Simulation summary

Task: estimate the r2SCAN+rVV10 result for the ligand transfer F* + TiBr4 → Br* + TiFBr3, which hands Br to a top Zn atom (originally bonded to 4 F and 1 O) on fluorinated wurtzite ZnO(10-10), with 11.9 F per nm² (1.34 nm² cell) (remark: this method missed its lab check on barriers; a higher saddle may lie on the way; a lower path may exist; the barrier may be largely the molecule's release from another site; the surface is metastable, as it has a lower form).
Answer: transition-state energy relative to the separated reactants -0.84 eV and activation energy of the reverse reaction, measured from the adsorbed products 0.86 eV

Q: What does r2SCAN on r2SCAN+rVV10 geometries give for the reaction Sn-O + HBr → Sn-Br + H-O of one molecule with one Sn-O bond in amorphous-phase SnO₂ (bond selected as typical, Sn–O distance 2.05 Å, first shell of 6 O for the attacked Sn and 3 Sn for the leaving O, Sn–O–Sn angles involving the bond 102°, 130°) (remark: barely checked against measurements; a learned potential made the glass; other bonds change too; probably about 0.2 eV too low, to judge by coupled cluster on molecules; the search is unsure in glasses with a metal; includes a lasting rearrangement of the glass)?
A: The TS energy (relative to the isolated molecule and bare glass) is 5.38 eV.

Task: estimate the r2SCAN on r2SCAN+rVV10 geometries result for the reaction Si-O + NH3 → Si-NH2 + H-O of one molecule with one Si-O bond in borosilicate glass with an atomic ratio B:Si = 4:15 (modeled as Si₃₀B₈O₇₂) (a single typical 1.61 Å bond between the attacked Si (bound to 4 O) and the leaving O (bound to 2 Si, bond angle 144°)) (remark: barely checked against measurements; the glass is a bond-switching model; probably about 0.2 eV too low, to judge by coupled cluster on molecules).
Answer: TS energy (relative to the isolated molecule and bare glass) 1.79 eV and barrier height from the molecule's lowest-energy configuration adjacent to the bond 1.99 eV

Task: estimate the rev-vdW-DF2 on r2SCAN+rVV10 geometries result for the reaction Si-O + H2S → Si-SH + H-O of one molecule with one Si-O bond in amorphous SiOCN with 11% H (modelled as Si40O40N18C10H14) (at one 1.68 Å bond picked for a low product, with the attacked Si bonded to 2 O, 1 N and 1 C, and the leaving O to 2 Si at an angle of 153° to the bond) (remark: barely checked against measurements; the glass is a bond-switching model; probably about 0.2 eV too low, to judge by coupled cluster on molecules).
Answer: TS energy (relative to the isolated molecule and bare glass) 1.41 eV and barrier height from the molecule's lowest-energy configuration adjacent to the bond 2.05 eV